When N on Se's site beside N on Se's site in the same plane in free-standing monolayer 2H-WSe2 is calculated with r²SCAN+rVV10 (remark: not checked against measurements), the E_form (neutral, N2(g) and Se(s) reservoirs) is 2.06 eV.

We ran rev-vdW-DF2 on C on S's site beside C on S's site in the same plane in free-standing monolayer 2H-MoS2 (remark: not checked against measurements) and found that its formation energy when neutral (from graphite and α-S) is 7.43 eV.

When Ge_W in free-standing monolayer 2H-WS2 is calculated with HSE (remark: not checked against measurements), the formation energy when neutral (from diamond-structure Ge and bcc W) is 5.71 eV.

When an adatom of O on free-standing monolayer GaSe is calculated with HSE (remark: the same atoms are lower as another defect; not checked against measurements), the zero-charge defect formation energy, O2 gas reservoir is -0.02 eV.

We ran rev-vdW-DF2 on an adatom of Pd on free-standing monolayer InSe (remark: not checked against measurements) and found that its E_form (neutral, fcc Pd reference) is 1.17 eV.

We ran r²SCAN+rVV10 on substitutional Ti on the Mo site with an adjacent H adatom in freestanding single-layer 2H-MoSe2 (remark: the same atoms are lower as another defect; not checked against measurements) and found that its formation energy when neutral (from hcp Ti, H2 gas and bcc Mo) is 0.04 eV.

When a vacancy of S beside a vacancy of S in free-standing monolayer PdS2 (pentagonal) is calculated with rev-vdW-DF2 (remark: not checked against measurements), the E_f (q = 0) vs. α-S is 4.18 eV, the formation energy at q = 0 under sulfur-rich conditions is 4.18 eV and the formation energy at q = 0 under palladium-rich conditions is 3.60 eV.

We ran rev-vdW-DF2 on W on Mo's site beside a vacancy of Te in free-standing monolayer 2H-MoTe2 (remark: not checked against measurements) and found that its formation energy when neutral (from bcc W, bcc Mo and solid Te) is 2.94 eV.